DFT results

compound; case; theory; remark; result
amorphous In-Ga-Zn-O (In:Ga:Zn = 2:3:1); O atom (neighbours Ga at 1.78 Å (which has 4 O), In at 2.05 Å (5 O), In at 2.18 Å (6 O)), melt-quench model no. 5, without defects; r2SCAN; "not checked against measurements; a learned potential made the glass"; ΔE_B(O 1s, initial state) with respect to the pristine-film O average -0.18 eV
In-Zn-O in the amorphous phase (In:Zn at. ratio 1:1); "O atom (bonded to 1 In and 3 Zn; 3.87 Å from the defect) at an O vacancy (charge 0; the missing O was bonded to 1 In and 3 Zn; nearest metals In at 1.5 Å, Zn at 1.9 Å, Zn at 2.2 Å, Zn at 2.9 Å and Zn at 3.3 Å)"; r2SCAN; "not checked against measurements; a learned potential made the glass; with the core hole its sign may differ"; "ΔE_B(O 1s, initial state) with respect to the pristine-film O average -0.36 eV; initial-state ΔBE(O 1s) vs. the same atom without the defect -0.06 eV"
Ga-Zn-O in the amorphous phase (Ga:Zn at. ratio 1:2); "O atom (neighbours Zn at 1.95 Å (which has 3 O), Zn at 1.99 Å (4 O), Ga at 2.06 Å (5 O), Zn at 2.11 Å (5 O); 2.63 Å from the defect) at an O vacancy (charge +2; the missing O was bonded to 4 Zn; nearest metals Zn at 2.2 Å, Zn at 2.6 Å, Zn at 2.8 Å, Ga at 3.1 Å and Zn at 3.3 Å)"; r2SCAN; "not checked against measurements; a learned potential made the glass; includes a lasting rearrangement of the glass; without the cell's charged background, about 0.2 eV higher per unit of positive charge; with the core hole its sign may differ"; "ΔE_B(O 1s, initial state) with respect to the pristine-film O average 0.32 eV; initial-state ΔBE(O 1s) vs. the same atom without the defect 0.68 eV"
amorphous In-Ga-Zn-O (In:Ga:Zn = 1:4:1); "O atom (bonded to 3 Ga; 2.93 Å from the defect) at an O vacancy (charge +2; the missing O was bonded to 3 Ga; nearest metals Ga at 2.4 Å, Ga at 2.8 Å, Ga at 2.9 Å, Ga at 3.2 Å and Ga at 3.3 Å)"; r2SCAN; "not checked against measurements; a learned potential made the glass; includes a lasting rearrangement of the glass; without the cell's charged background, about 0.2 eV higher per unit of positive charge; with the core hole its sign may differ"; "ΔE_B(O 1s, initial state) with respect to the pristine-film O average 0.38 eV; initial-state ΔBE(O 1s) vs. the same atom without the defect -0.27 eV"
amorphous In-Ga oxide (In:Ga = 3:1); "O atom (bonded to 3 In and 1 Ga; 3.42 Å from the defect) at an O vacancy (charge 0; the missing O was bonded to 4 In; nearest metals In at 1.8 Å, In at 2.0 Å, In at 2.4 Å, In at 2.6 Å and In at 3.3 Å)"; r2SCAN; "not checked against measurements; a learned potential made the glass; it may ionize in a larger cell; with the core hole its sign may differ"; "ΔE_B(O 1s, initial state) with respect to the pristine-film O average 0.50 eV; initial-state ΔBE(O 1s) vs. the same atom without the defect -0.10 eV"
Ga-Zn-O in the amorphous phase (Ga:Zn at. ratio 2:1); "O atom (bonded to 3 Ga; 3.03 Å from the defect) at interstitial H (charge -1; as a hydroxyl; nearest metals Ga at 2.4 Å, Zn at 2.5 Å, Zn at 2.6 Å, Zn at 2.6 Å and Ga at 2.7 Å)"; r2SCAN; "not checked against measurements; a learned potential made the glass; metals trap two of the electrons; includes a lasting rearrangement of the glass; without the cell's charged background, about 0.2 eV higher per unit of positive charge; with the core hole its sign may differ"; "ΔE_B(O 1s, initial state) with respect to the pristine-film O average 0.19 eV; initial-state ΔBE(O 1s) vs. the same atom without the defect 0.17 eV"
In-Ga-O in the amorphous phase (In:Ga at. ratio 1:1); "O atom (bonded to 1 In and 2 Ga; 3.64 Å from the defect) at an O vacancy holding one H (charge +1; as H on metal; the missing O was bonded to 1 In and 2 Ga; nearest metals Ga at 1.6 Å, In at 2.2 Å, Ga at 2.8 Å, In at 3.4 Å and Ga at 3.6 Å)"; r2SCAN; "not checked against measurements; a learned potential made the glass; includes a lasting rearrangement of the glass; without the cell's charged background, about 0.2 eV higher per unit of positive charge; with the core hole its sign may differ"; "ΔE_B(O 1s, initial state) with respect to the pristine-film O average 0.36 eV; initial-state ΔBE(O 1s) vs. the same atom without the defect 0.20 eV"
InGaZnO4 in the amorphous state; "O atom (bonded to 3 In and 1 Ga; 3.39 Å from the defect) at an O vacancy holding one H (charge -1; as H on metal; the missing O was bonded to 1 In, 1 Ga and 1 Zn; nearest metals Ga at 1.7 Å, Zn at 1.7 Å, In at 2.4 Å, Ga at 2.6 Å and In at 2.9 Å)"; r2SCAN; "not checked against measurements; a learned potential made the glass; it may ionize in a larger cell; metals trap two of the electrons, and in HSE06 such forms are almost never as stable as charge +1; without the cell's charged background, about 0.2 eV higher per unit of positive charge; with the core hole its sign may differ"; "ΔE_B(O 1s, initial state) with respect to the pristine-film O average 0.17 eV; initial-state ΔBE(O 1s) vs. the same atom without the defect -0.03 eV"
amorphous In-Ga-Zn-O (In:Ga:Zn = 1:1:4); "O atom (bonded to 1 In and 2 Zn; to 1 In and 3 Zn without the defect; 2.67 Å from the defect) at an O vacancy holding one H (charge +1; as H on metal; the missing O was bonded to 1 In and 3 Zn; nearest metals Zn at 1.8 Å, Zn at 1.8 Å, Zn at 2.0 Å, In at 2.4 Å and Ga at 3.6 Å)"; r2SCAN; "not checked against measurements; a learned potential made the glass; without the cell's charged background, about 0.2 eV higher per unit of positive charge; with the core hole its sign may differ"; "ΔE_B(O 1s, initial state) with respect to the pristine-film O average -0.05 eV; initial-state ΔBE(O 1s) vs. the same atom without the defect -0.25 eV"
In-Ga-O in the amorphous phase (In:Ga at. ratio 2:1); "O atom (neighbours Ga at 1.95 Å (which has 4 O), In at 2.23 Å (6 O), In at 2.24 Å (5 O), In at 2.35 Å (6 O); 2.42 Å from the defect) at an O vacancy (charge 0; the missing O was bonded to 2 In and 1 Ga; nearest metals In at 1.9 Å, In at 2.1 Å, Ga at 2.2 Å, In at 3.6 Å and In at 3.6 Å)"; r2SCAN; "not checked against measurements; a learned potential made the glass; it may ionize in a larger cell; with the core hole its sign may differ"; "ΔE_B(O 1s, initial state) with respect to the pristine-film O average 0.54 eV; initial-state ΔBE(O 1s) vs. the same atom without the defect 0.54 eV"
Ga-Zn-O in the amorphous phase (Ga:Zn at. ratio 1:1); "O atom (bonded to 1 Ga and 2 Zn; 2.87 Å from the defect) at interstitial H (charge -1; as H on metal; nearest metals Zn at 1.6 Å, Zn at 2.2 Å, Zn at 2.4 Å, Zn at 2.8 Å and Ga at 2.8 Å)"; r2SCAN; "not checked against measurements; a learned potential made the glass; usually not the lowest form at this charge; includes a lasting rearrangement of the glass; without the cell's charged background, about 0.2 eV higher per unit of positive charge; with the core hole its sign may differ"; "ΔE_B(O 1s, initial state) with respect to the pristine-film O average -0.58 eV; initial-state ΔBE(O 1s) vs. the same atom without the defect -0.01 eV"
amorphous In-Ga-Zn-O (In:Ga:Zn = 2:1:1); "O atom (bonded to 2 In and 1 Ga; to 1 In and 1 Ga without the defect; 3.42 Å from the defect) at an O vacancy (charge 0; the missing O was bonded to 1 In and 2 Ga; nearest metals In at 1.6 Å, Ga at 1.7 Å, Ga at 2.2 Å, Zn at 3.4 Å and Zn at 3.5 Å)"; r2SCAN; "not checked against measurements; a learned potential made the glass; with the core hole its sign may differ"; "ΔE_B(O 1s, initial state) with respect to the pristine-film O average -0.53 eV; initial-state ΔBE(O 1s) vs. the same atom without the defect 0.27 eV"
amorphous In-Ga oxide (In:Ga = 1:5); "O atom (bonded to 2 In and 1 Ga; 3.34 Å from the defect) at an O vacancy holding one H (charge +1; as H on metal; the missing O was bonded to 1 In and 2 Ga; nearest metals Ga at 1.9 Å, Ga at 2.1 Å, In at 2.2 Å, Ga at 3.6 Å and Ga at 3.6 Å)"; r2SCAN; "not checked against measurements; a learned potential made the glass; without the cell's charged background, about 0.2 eV higher per unit of positive charge; with the core hole its sign may differ"; "ΔE_B(O 1s, initial state) with respect to the pristine-film O average -0.06 eV; initial-state ΔBE(O 1s) vs. the same atom without the defect 0.35 eV"
amorphous In-Zn oxide (In:Zn = 1:2); "O atom (bonded to 1 In and 3 Zn; 2.45 Å from the defect) at an O vacancy holding two H (charge +2; as one H on metal and a hydroxyl; the missing O was bonded to 1 In and 3 Zn; nearest metals Zn at 1.7 Å, In at 1.9 Å, Zn at 2.2 Å, Zn at 2.7 Å and In at 3.3 Å)"; r2SCAN; "not checked against measurements; a learned potential made the glass; without the cell's charged background, about 0.2 eV higher per unit of positive charge; with the core hole its sign may differ"; "ΔE_B(O 1s, initial state) with respect to the pristine-film O average 0.46 eV; initial-state ΔBE(O 1s) vs. the same atom without the defect -0.01 eV"
amorphous In-Ga-Zn-O (In:Ga:Zn = 2:1:2); "O atom (bonded to 3 In and 1 Ga; 2.68 Å from the defect) at an O vacancy (charge 0; the missing O was bonded to 2 In and 2 Ga; nearest metals In at 1.9 Å, Ga at 2.1 Å, Ga at 2.2 Å, In at 2.4 Å and Zn at 2.9 Å)"; r2SCAN; "not checked against measurements; a learned potential made the glass; it may ionize in a larger cell; with the core hole its sign may differ"; "ΔE_B(O 1s, initial state) with respect to the pristine-film O average 0.97 eV; initial-state ΔBE(O 1s) vs. the same atom without the defect 0.23 eV"
In-Zn-O in the amorphous phase (In:Zn at. ratio 5:1); "O atom (of a hydroxyl; neighbours Zn at 1.96 Å (which has 4 O), In at 2.21 Å (6 O), In at 2.39 Å (6 O); H at 1.009 Å; 1.01 Å from the defect) at interstitial H (charge +1; as a hydroxyl; nearest metals Zn at 2.4 Å, In at 2.6 Å, In at 2.7 Å, In at 2.8 Å and Zn at 2.8 Å)"; r2SCAN; "not checked against measurements; a learned potential made the glass; without the cell's charged background, about 0.2 eV higher per unit of positive charge; with the core hole its sign may differ"; "ΔE_B(O 1s, initial state) with respect to the pristine-film O average 0.64 eV; initial-state ΔBE(O 1s) vs. the same atom without the defect 1.34 eV"
Ga-Zn-O in the amorphous phase (Ga:Zn at. ratio 5:1); "O atom (bonded to 2 Ga and 2 Zn; 3.28 Å from the defect) at an O vacancy holding one H (charge +1; as H on metal; the missing O was bonded to 3 Ga; nearest metals Ga at 1.8 Å, Ga at 2.3 Å, Ga at 3.1 Å, Zn at 3.1 Å and Ga at 3.5 Å)"; r2SCAN; "not checked against measurements; a learned potential made the glass; without the cell's charged background, about 0.2 eV higher per unit of positive charge; with the core hole its sign may differ"; "ΔE_B(O 1s, initial state) with respect to the pristine-film O average 0.36 eV; initial-state ΔBE(O 1s) vs. the same atom without the defect 0.24 eV"
amorphous In-Ga-Zn-O (In:Ga:Zn = 1:1:2); "O atom (bonded to 1 In and 2 Zn; to 2 In and 2 Zn without the defect; 2.26 Å from the defect) at an O vacancy (charge +2; the missing O was bonded to 1 Ga and 3 Zn; nearest metals Zn at 1.7 Å, Zn at 2.4 Å, Ga at 2.4 Å, Zn at 3.0 Å and Ga at 3.3 Å)"; r2SCAN; "not checked against measurements; a learned potential made the glass; includes a lasting rearrangement of the glass; without the cell's charged background, about 0.2 eV higher per unit of positive charge; with the core hole its sign may differ"; "ΔE_B(O 1s, initial state) with respect to the pristine-film O average 0.22 eV; initial-state ΔBE(O 1s) vs. the same atom without the defect 0.22 eV"
amorphous In-Ga-Zn-O (In:Ga:Zn = 3:2:1); "O atom (bonded to 2 In and 2 Ga; 2.74 Å from the defect) at an O vacancy holding two H (charge 0; as two H on metals; the missing O was bonded to 1 In, 1 Ga and 1 Zn; nearest metals Ga at 1.8 Å, Zn at 1.9 Å, In at 2.2 Å, Ga at 3.2 Å and Ga at 3.5 Å)"; r2SCAN; "not checked against measurements; a learned potential made the glass; with the core hole its sign may differ"; "ΔE_B(O 1s, initial state) with respect to the pristine-film O average 0.44 eV; initial-state ΔBE(O 1s) vs. the same atom without the defect 0.07 eV"
amorphous In-Ga-Zn-O (In:Ga:Zn = 1:3:2); "O atom (bonded to 2 Ga and 1 Zn; 2.93 Å from the defect) at interstitial H (charge +1; as a hydroxyl; nearest metals Ga at 2.3 Å, Zn at 2.4 Å, Zn at 2.5 Å, Zn at 2.7 Å and Ga at 2.9 Å)"; r2SCAN; "not checked against measurements; a learned potential made the glass; includes a lasting rearrangement of the glass; without the cell's charged background, about 0.2 eV higher per unit of positive charge; with the core hole its sign may differ"; "ΔE_B(O 1s, initial state) with respect to the pristine-film O average 0.36 eV; initial-state ΔBE(O 1s) vs. the same atom without the defect 0.19 eV"
amorphous In-Ga-Zn-O (In:Ga:Zn = 4:1:1); "O atom (bonded to 4 In; 2.80 Å from the defect) at an O vacancy holding two H (charge 0; as two H on metals; the missing O was bonded to 4 In; nearest metals In at 2.1 Å, In at 2.2 Å, In at 2.3 Å, In at 2.4 Å and Ga at 3.2 Å)"; r2SCAN; "not checked against measurements; a learned potential made the glass; with the core hole its sign may differ"; "ΔE_B(O 1s, initial state) with respect to the pristine-film O average 0.03 eV; initial-state ΔBE(O 1s) vs. the same atom without the defect -0.14 eV"
In2O3 in the amorphous state; "O atom (bonded to 4 In; 3.41 Å from the defect) at an O vacancy holding two H (charge 0; as two H on metals; the missing O was bonded to 3 In; nearest metals In at 2.2 Å, In at 2.3 Å, In at 2.4 Å, In at 3.2 Å and In at 3.2 Å)"; r2SCAN; "not checked against measurements; a learned potential made the glass; with the core hole its sign may differ"; "ΔE_B(O 1s, initial state) with respect to the pristine-film O average -0.01 eV; initial-state ΔBE(O 1s) vs. the same atom without the defect -0.13 eV"
amorphous In-Ga oxide (In:Ga = 1:2); "O atom (bonded to 3 In and 1 Ga; 3.28 Å from the defect) at an O vacancy (charge 0; the missing O was bonded to 1 In and 2 Ga; nearest metals Ga at 1.5 Å, In at 1.9 Å, Ga at 2.4 Å, In at 3.2 Å and Ga at 3.6 Å)"; r2SCAN; "not checked against measurements; a learned potential made the glass; with the core hole its sign may differ"; "ΔE_B(O 1s, initial state) with respect to the pristine-film O average 0.55 eV; initial-state ΔBE(O 1s) vs. the same atom without the defect -0.19 eV"
Ga2O3 in the amorphous state; "O atom (neighbours Ga at 1.78 Å (which has 4 O), Ga at 1.82 Å (4 O); 2.41 Å from the defect) at interstitial H (charge -1; as H on metal; nearest metals Ga at 1.6 Å, Ga at 1.8 Å, Ga at 2.8 Å, Ga at 2.9 Å and Ga at 3.0 Å)"; r2SCAN; "not checked against measurements; a learned potential made the glass; usually not the lowest form at this charge; without the cell's charged background, about 0.2 eV higher per unit of positive charge; with the core hole its sign may differ"; "ΔE_B(O 1s, initial state) with respect to the pristine-film O average -0.93 eV; initial-state ΔBE(O 1s) vs. the same atom without the defect -1.18 eV"
amorphous In-Zn oxide (In:Zn = 2:1); "O atom (bonded to 3 In and 1 Zn; to 2 In and 1 Zn without the defect; 2.97 Å from the defect) at an O vacancy with one H 3.1 Å away (charge -1; as H on metal; the missing O was bonded to 3 In; the metals nearest to the vacant site are In at 1.5 Å, In at 2.1 Å, In at 2.4 Å, Zn at 2.4 Å and In at 3.6 Å)"; r2SCAN; "not checked against measurements; a learned potential made the glass; it may ionize in a larger cell; metals trap two of the electrons, and in HSE06 such forms are almost never as stable as charge +1; includes a lasting rearrangement of the glass; without the cell's charged background, about 0.2 eV higher per unit of positive charge; with the core hole its sign may differ"; "ΔE_B(O 1s, initial state) with respect to the pristine-film O average 0.31 eV; initial-state ΔBE(O 1s) vs. the same atom without the defect 0.48 eV"
amorphous In-Ga-Zn-O (In:Ga:Zn = 2:1:3); "O atom (bonded to 1 In and 3 Zn; 2.73 Å from the defect) at an O vacancy holding two H (charge +2; as one H on metal and a hydroxyl; the missing O was bonded to 3 In and 1 Zn; nearest metals In at 2.1 Å, In at 2.1 Å, Zn at 2.5 Å, In at 2.6 Å and Zn at 3.2 Å)"; r2SCAN; "not checked against measurements; a learned potential made the glass; without the cell's charged background, about 0.2 eV higher per unit of positive charge; with the core hole its sign may differ"; "ΔE_B(O 1s, initial state) with respect to the pristine-film O average 0.32 eV; initial-state ΔBE(O 1s) vs. the same atom without the defect 0.17 eV"
amorphous In-Ga-Zn oxide (In:Ga:Zn = 1:2:1); "O atom (bonded to 1 In and 2 Ga; 3.66 Å from the defect) at an O vacancy holding one H (charge -1; as H on metal; the missing O was bonded to 1 In, 1 Ga and 1 Zn; nearest metals Zn at 1.7 Å, Ga at 1.9 Å, In at 2.6 Å, Ga at 3.0 Å and Ga at 3.4 Å)"; r2SCAN; "not checked against measurements; a learned potential made the glass; it may ionize in a larger cell; metals trap two of the electrons, and in HSE06 such forms are almost never as stable as charge +1; without the cell's charged background, about 0.2 eV higher per unit of positive charge; with the core hole its sign may differ"; "ΔE_B(O 1s, initial state) with respect to the pristine-film O average 0.19 eV; initial-state ΔBE(O 1s) vs. the same atom without the defect -0.09 eV"
amorphous In-Zn oxide (In:Zn = 1:3); "O atom (bonded to 1 In and 3 Zn; 3.38 Å from the defect) at an O vacancy holding one H (charge -1; as H on metal; the missing O was bonded to 1 In and 3 Zn; nearest metals In at 1.5 Å, Zn at 1.8 Å, Zn at 1.9 Å, Zn at 2.2 Å and In at 3.3 Å)"; r2SCAN; "not checked against measurements; a learned potential made the glass; it may ionize in a larger cell; metals trap two of the electrons, and in HSE06 such forms are almost never as stable as charge +1; without the cell's charged background, about 0.2 eV higher per unit of positive charge; with the core hole its sign may differ"; "ΔE_B(O 1s, initial state) with respect to the pristine-film O average -0.23 eV; initial-state ΔBE(O 1s) vs. the same atom without the defect 0.18 eV"
amorphous In-Ga-Zn-O (In:Ga:Zn = 10:1:1); "O atom (bonded to 3 In and 1 Zn; 2.59 Å from the defect) at an O vacancy (charge 0; the missing O was bonded to 4 In; nearest metals In at 1.5 Å, In at 1.9 Å, In at 2.4 Å, In at 2.6 Å and In at 3.7 Å)"; r2SCAN; "not checked against measurements; a learned potential made the glass; includes a lasting rearrangement of the glass; with the core hole its sign may differ"; "ΔE_B(O 1s, initial state) with respect to the pristine-film O average -0.24 eV; initial-state ΔBE(O 1s) vs. the same atom without the defect 0.16 eV"
amorphous In-Ga-Zn-O (In:Ga:Zn = 4:2:3); "O atom (bonded to 3 In and 1 Zn; 3.39 Å from the defect) at interstitial H (charge +1; as a hydroxyl; nearest metals In at 2.6 Å, In at 2.7 Å, In at 2.8 Å, In at 2.9 Å and Ga at 3.1 Å)"; r2SCAN; "not checked against measurements; a learned potential made the glass; without the cell's charged background, about 0.2 eV higher per unit of positive charge; with the core hole its sign may differ"; "ΔE_B(O 1s, initial state) with respect to the pristine-film O average 0.41 eV; initial-state ΔBE(O 1s) vs. the same atom without the defect 0.11 eV"
In-Zn-O in the amorphous phase (In:Zn at. ratio 1:5); "O atom (bonded to 4 Zn; 2.73 Å from the defect) at an O vacancy holding two H (charge 0; as two H on metals; the missing O was bonded to 4 Zn; nearest metals Zn at 1.7 Å, Zn at 2.0 Å, Zn at 2.1 Å, Zn at 2.6 Å and In at 3.1 Å)"; r2SCAN; "not checked against measurements; a learned potential made the glass; with the core hole its sign may differ"; "ΔE_B(O 1s, initial state) with respect to the pristine-film O average 0.20 eV; initial-state ΔBE(O 1s) vs. the same atom without the defect -0.08 eV"
amorphous In-Ga-Zn-O (In:Ga:Zn = 3:1:1); "O atom (bonded to 3 In; 3.79 Å from the defect) at interstitial H (charge -1; as a hydroxyl; nearest metals In at 2.7 Å, In at 2.7 Å, In at 2.7 Å, In at 2.8 Å and Ga at 3.1 Å)"; r2SCAN; "not checked against measurements; a learned potential made the glass; metals trap two of the electrons, and in HSE06 such forms are almost never as stable as charge +1; includes a lasting rearrangement of the glass; without the cell's charged background, about 0.2 eV higher per unit of positive charge; with the core hole its sign may differ"; "ΔE_B(O 1s, initial state) with respect to the pristine-film O average 0.10 eV; initial-state ΔBE(O 1s) vs. the same atom without the defect 0.05 eV"